Calculated properties

A defect pair of the N vacancy and Ge on the Si site in beta-trisilicon tetranitride (N site, CN = 3 (Si), d_avg = 1.73 Å, M = 1 μB (q = 0), 0 μB (q = -1), metastable at q = -1) was studied in DD-r2SCAN (remark: such barriers missed their lab check, and real ones can be far lower), where its nonradiative electron capture barrier in the Marcus approximation, charge state 0 before capture equals 0.97 eV, its classical activation energy for hole capture at charge -1, from the CC diagram equals 1.90 eV and its non-radiative hole-capture barrier by Marcus theory, starting from charge state -1 equals 1.29 eV.
a dangling bond on a Ge atom back-bonded to two Ge and one Si, near the interface between SiO2 and unstrained Si0.25Ge0.75(001) (0.5 Å into the Si0.25Ge0.75 from interface 2, total charge 0, reaction: Ge• + H2O → Ge-OH + H) was studied in HISS (remark: one path at one site in one model; the released atom ends up bonded, not free; not checked against measurements), where its energy barrier from the initial state to the transition state equals 1.69 eV, its backward barrier equals 1.01 eV and its reaction energy, ΔE equals 0.68 eV.
The reaction Al* + SiBr4(g) → [1 Si in Al's place, with 1 Br adsorbed]* + AlBr3(g) at a top Al atom (originally bonded to 3 O) on α-Al2O3 (0001), clean surface (surface unit cell of 1.37 nm²) was studied in ωB97M-V//r2SCAN+rVV10 (remark: not checked against measurements), where its conversion reaction energy equals -1.98 eV.
Within r2SCAN+rVV10, a surface Co atom (bonded to H and 9 Co, and to Si of the adsorbate; 0.1 Å above the adsorbate-free surface's top heavy atom; one of 2 alike) beside reacted SiH2Cl2 (split into Cl2Si (on Co) and 2 × H (on Co)) on bare Co(0001) (coverage 1.19 per nm²) (remark: other products may be lower) is found to have a d_Co-H of 1.65 Å, a shortest Co–Co bond length of 2.43 Å, a max. Co-Co bond distance of 2.56 Å and a cobalt–silicon bond distance to the adsorbate of 2.20 Å.
Within LAK on r2SCAN geometries, an In atom (with a share of the trapped electrons; neighbours O at 2.08, 2.18 and 2.18 Å; nearest metal In at 2.87 Å; 2.18 Å from the defect) at an O vacancy (charge 0; the missing O was bonded to 3 In and 1 Ga; nearest metals In at 2.2 Å, Ga at 2.2 Å, In at 2.4 Å, In at 2.8 Å and In at 3.0 Å) in a-InGaZnO4 (low density, 5.53 g/cc) (remark: such values missed their lab check, which had only other elements; a learned potential made the glass) is found to have a C_Q (e²qQ/h) of ¹¹⁵In of -327 MHz and a quadrupole asymmetry parameter η of 0.28.
Within DD-RSH-CAM, As on the Te site in zinc-blende ZnTe (remark: this charge state isn't settled) is found to have an As–Zn nearest-neighbour bond length for charge 0 of 2.40 Å and a distance of the As atom from the lattice site, charge 0 of 0.03 Å.
gaseous TaFCl4⁻ (doublet, anion of: tetrachlorofluorotantalum) was studied in ωB97X-D3(BJ), where its minimum stockholder (Hirshfeld) spin population at an individual Cl atom equals 0.05 and its most positive spin population of an individual chlorine atom from Hirshfeld analysis equals 0.06.
Within optB88-vdW//rev-vdW-DF2, the reaction 3 Ir(s) + SiH(CH3)3(g) → Ir3Si(s) + 1/2 C(s) + 5/2 CH4(g) (remark: not checked against measurements) is found to have an electronic energy change of the reaction, ΔE of -1.65 eV, a free energy change of the reaction at 200 °C, 1 bar of each gas of -2.38 eV, a free energy change of the reaction at 300 °C, 1 bar of each gas of -2.53 eV and a free energy change of the reaction at 400 °C, 1 bar of each gas of -2.67 eV.